Crystal; Space group; System; Functional; Remark; Result
NaAs; P212121, No. 19; at 4 GPa; PBE0@PBE; doubtful: the cell may not be fully relaxed; theoretical band gap 1.81 eV
Pd3Ni5; Pm, No. 6; +1.2% biaxial strain in the (001) plane; AM05; -; "electronic density of states near the Fermi level (within about 0.2 eV) 2.001 states/eV per atom; near-E_F spin polarization -80.58 %; highest spin magnetic moment among all atomic sites 0.762 μ_B"